{"formula": "ordered Cs₀.₅K₀.₅CdSb", "sg": "P-3m1, trigonal", "case": "Vac_Sb[0], 24-atom supercell, elemental reference states", "xc": "DFT (PBEsol)", "E_form [eV]": 2.12}
{"formula": "Sn₃Si₄C₃", "sg": "P1, triclinic", "case": "Oᵢ[0], 30-atom supercell, elemental reference states", "xc": "AM05", "remark": "doubtful: it includes the strain energy of another functional's geometry", "E_form [eV]": -2.50}
{"formula": "Cd₃S₂Te", "sg": "P6₃mc, hexagonal", "case": "Vac_S[0] (site 2 of 2), 48-atom supercell, elemental reference states", "xc": "hybrid DFT (HSE06)", "remark": "doubtful: it includes the strain energy of another functional's geometry", "E_form [eV]": 2.95}
{"formula": "RhPdCuAl", "sg": "F-43m, cubic", "case": "Rh_Pd[0], 32-atom supercell, elemental reference states", "xc": "AM05", "remark": "doubtful: it includes the strain energy of another functional's geometry", "E_form [eV]": 0.41}
{"formula": "haydeeite (MgH₆Cu₃O₆Cl₂)", "case": "Vac_O[0], 36-atom supercell, elemental reference states", "xc": "hybrid DFT (HSE06)", "remark": "doubtful: it includes the strain energy of another functional's geometry", "E_form [eV]": 4.24}
{"formula": "Y₂RhPt₅", "sg": "Pbam, orthorhombic", "case": "Vac_Rh[0], 32-atom supercell, elemental reference states", "xc": "r2SCAN+SOC", "remark": "doubtful: it includes the strain energy of another functional's geometry", "E_form [eV]": 0.84}
{"formula": "Ta₂WAl", "sg": "P4/mmm, tetragonal", "case": "Vac_Al[0], 32-atom supercell, elemental reference states", "xc": "DFT (r2SCAN)", "E_form [eV]": 2.88}
{"formula": "Rb₃K₂AuBi₂", "sg": "R-3m, rhombohedral", "case": "Vac_Au[0], 32-atom supercell, elemental reference states", "xc": "DFT (r2SCAN)", "E_form [eV]": 1.35}
{"formula": "PtCu", "sg": "I41/amd", "case": "neutral Cu vacancy, 32-atom cell, Pt-rich", "xc": "DFT (r2SCAN)", "E_form [eV]": 1.10}
{"formula": "ordered In₀.₇₅Ga₀.₂₅As₀.₈₇₅Sb₀.₁₂₅", "sg": "Cm, monoclinic", "case": "Sb_In[0] (site 3 of 6), 48-atom supercell, elemental reference states", "xc": "mBEEF", "remark": "doubtful: it includes the strain energy of another functional's geometry", "E_form [eV]": 1.98}
{"formula": "Mg2HgZn2Se5", "sg": "Cm", "case": "neutral O interstitial, 30-atom cell, from the pure elements", "xc": "SOGGA", "remark": "doubtful: it includes the strain energy of another functional's geometry", "E_form [eV]": -0.68}
{"formula": "TaW2", "sg": "I4/mmm", "case": "neutral W vacancy, 27-atom cell, W-rich", "xc": "optB88-vdW", "remark": "doubtful: it includes the strain energy of another functional's geometry", "E_form [eV]": 3.76}
{"formula": "ordered In₀.₆₂₅Al₀.₃₇₅N", "sg": "Pm, monoclinic", "case": "Vac_In[0] (site 1 of 4), 32-atom supercell, elemental reference states", "xc": "PET-OMat-S (machine-learned potential)", "E_form [eV]": 5.58}
{"formula": "PtAgCu₃", "sg": "I4mm, tetragonal", "case": "Ag_Pt[0], 25-atom supercell, elemental reference states", "xc": "AM05", "remark": "doubtful: it includes the strain energy of another functional's geometry", "E_form [eV]": 0.18}
{"formula": "SnGeSi14", "sg": "Cm", "case": "neutral Cu interstitial, 48-atom cell, from the pure elements", "xc": "PET-OMat-S (machine-learned potential)", "E_form [eV]": 1.23}
{"formula": "In2AlAsSb2", "sg": "Pm", "case": "neutral In-on-Al antisite (next to 2 As and 2 Sb), 24-atom cell, from the pure elements", "xc": "DFT (PBEsol)", "remark": "doubtful: it includes the strain energy of another functional's geometry", "E_form [eV]": 0.17}